crystal; symmetry; system; method; calculated widest DOS gap near the Fermi level EF [eV]; calculated HOMO-LUMO energy gap ΔEHL [eV]; measured
Ag2ZnSiS4; Pmn21; -; mBEEF; 2.091; 2.091; Ag2ZnSiS4 (monoclinic, Pc): band gap 3.28 eV (direct)
MnBi2Se4; I41/amd; neutral Se-on-Bi antisite, 28-atom cell; GGA-PBEsol; 0.207; 0.000; -